- tetragonal Au4Sc (I4/m, #87): DFT-HSE06 density of states within about 0.4 eV of the Fermi level 0.226 states/eV per atom, highest zone-centre vibration of the computed cell 224.3 cm⁻¹
- monoclinic SnInCu10 (C2/m, #12): BEEF-vdW density of states within about 0.4 eV of the Fermi level 0.288 states/eV per atom
- orthorhombic PbAg2S3 (Cmc21, #36), constrained to the Ag2GeS3 lattice: DFT-r2SCAN (remark: doubtful: this method may have relaxed the cell to another structure than the given one) density of states within about 0.4 eV of the Fermi level 0.475 states/eV per atom
- NiPdSi4 (P4/mmm): DFT-HSE06 (remark: doubtful) density of states within about 0.4 eV of the Fermi level 0.228 states/eV per atom
- monoclinic InGa2NAs2 (Cm, #8): AM05 density of states within about 0.4 eV of the Fermi level 0.081 states/eV per atom
- monoclinic Nb3TeSe8 (C2/m, #12): HLE17 density of states within about 0.4 eV of the Fermi level 0.583 states/eV per atom
- tetragonal AgCuBeGeTe4 (I-4, #82): rVV10 density of states within about 0.4 eV of the Fermi level 0.313 states/eV per atom
- monoclinic SnSrAs (P21/m, #11): DFT-HSE06 density of states within about 0.4 eV of the Fermi level 0.324 states/eV per atom
- monoclinic ordered AlSn0.5Ge0.5Se1.5S0.5 (Cm, #8): OFR2 density of states within about 0.4 eV of the Fermi level 0.274 states/eV per atom
- tetragonal Al6PtNiRh4 (I4/mmm, #139): TPSS density of states within about 0.4 eV of the Fermi level 0.426 states/eV per atom
- monoclinic AuTa5 (P2/m, #10): DFT (LDA) density of states within about 0.4 eV of the Fermi level 0.936 states/eV per atom
- orthorhombic ordered Hf0.5Zr0.5Pd2 (Cmmm, #65): r2SCAN+SOC density of states within about 0.4 eV of the Fermi level 0.515 states/eV per atom